DFT results

[PBE+D3(BJ)] rhombohedral bismuth selenide, ε_biax = +1.6% in the (0001) plane: perpendicular strain ε⊥ along the (0001) normal = -1.800 %
[GGA-PBEsol] calcite-type zinc carbonate, ε_biax = +2.25% in the (0001) plane: perpendicular strain ε⊥ along the (0001) normal = -2.242 %
[rev-vdW-DF2] C1 Pt1 Si1 Sn1 (P3m1), ε_biax = +1.5% in the (0001) plane: perpendicular strain ε⊥ along the (0001) normal = -0.866 %
[r²SCAN] Ga2 In1 O6 Sc1 (R3), ε_biax = +0.75% in the (0001) plane: perpendicular strain ε⊥ along the (0001) normal = -0.677 %
[GGA-PBEsol] cadmium metastannate (CdSnO3) (R32), ε_biax = -1.5% in the (0001) plane: perpendicular strain ε⊥ along the (0001) normal = 1.560 %
[GGA-PBE] C1 Hf4 N4 Zr1 (R3m), ε_biax = -1% in the (0001) plane: perpendicular strain ε⊥ along the (0001) normal = 0.817 %
[PBE+D3(BJ)] ordered WSe1.25Te0.75 (P3m1), ε_biax = +1.5% in the (0001) plane: perpendicular strain ε⊥ along the (0001) normal = -0.662 %
[PBE+D3(BJ)] beta-indium monoselenide, ε_biax = -1.5% in the (0001) plane: perpendicular strain ε⊥ along the (0001) normal = 0.931 %